DFT results

Compound	Symmetry	System	Method	Remark	Result
tetragonal CaP₂S₄	I4/m	-	hybrid DFT (HSE06)	doubtful: it includes the strain energy of another functional's geometry	E_form -0.21 eV atom⁻¹
orthorhombic Au₂MgGeS₄	Pmn2₁	-	PET-OMat-S (machine-learned potential)	-	VRH shear modulus G 7.91 GPa; VRH Young's modulus 19.94 GPa; Poisson's ratio (Voigt–Reuss–Hill average) 0.260; longitudinal sound velocity vl (polycrystalline) 2.141 km/s; transverse sound velocity vt of the polycrystalline aggregate 1.219 km/s; θD from elastic constants 139.6 K
A15 V₃Ga	Pm3̄n	-	rVV10	-	average DOS within approximately ±0.2 eV of the Fermi level 1.858 states/eV per atom; spin polarisation near the Fermi level -2.14 %
Li2HSbS4	P1	-	DFT (LDA)	-	calculated band gap 1.82 eV
monoclinic GaNBr	C2/m	-	hybrid DFT (HSE06)	-	electron band mass 0.47 m_e
In4Al3PAs6	R3m	-	DFT (r2SCAN)	-	cell length a 4.161 Å; lattice parameter c 71.64 Å; crystallographic density Dx 4.733 g/cc; average nearest-neighbor distance 2.510 Å
trigonal W₃MoMn₈	P3m1	-	SCAN	-	average DOS within approximately ±0.4 eV of the Fermi level 1.183 states/eV per atom
monoclinic Al₄N₃P	Cm	-	DFT (PBEsol)	-	incompressibility 151 GPa
trigonal RbLiIrCl₆	P312	at the lattice parameters of CsLiIrCl₆	DFT (PBEsol)	-	magnetic moment 0.11 μB/atom
Ge2Bi2S2Te3	R3m	+1.6% biaxial strain in the (0001) plane, other dimensions held	rev-vdW-DF2	doubtful	electron band mass 0.22 m_e
monoclinic Hf₂SiGe₃	C2	-	DFT (r2SCAN)	-	calculated band gap 0.00 eV
triclinic C₇H₆N₄Te₃	P1̄	-	HSE12s	doubtful	harmonic average of the effective mass of holes over crystal directions 1.650 m_e